| crystal | symmetry | case | theory | net unpaired spin on all germanium atoms combined [electrons] | net unpaired spin on all hafnium atoms combined [electrons] | net unpaired spin on all oxygen atoms combined [electrons] |
|---|---|---|---|---|---|---|
| alpha-quartz GeO2 | P3121 | Hf on Ge's site, charge +1, spin 1/2, about C1 symmetry | HSE | -0.01 | -0.02 | 1.03 |